| Formula | System | Theory | Bader charge of the reacting Ru atom at the transition state [e] | Bader charge of the reacting C atom at the transition state [e] | Bader charge of the reacting H atom at the transition state [e] |
|---|---|---|---|---|---|
| (0001)-oriented Ru surface carrying 25% of a monolayer of O in hcp hollows with 2×2 ordering | reaction Ru(dmbd)(CO)3 → C9H9O3Ru* + H* (dissociative adsorption; dmbd = 2,3-dimethylbutadiene), A = 1.01 nm² per surface cell | r2SCAN+rVV10 | 0.09 | -0.15 | -0.06 |